When Ge1 La1 Zn3 (Cmcm, No. 63) is calculated with GGA-PBEsol, the volume per atom is 19 Å³/atom.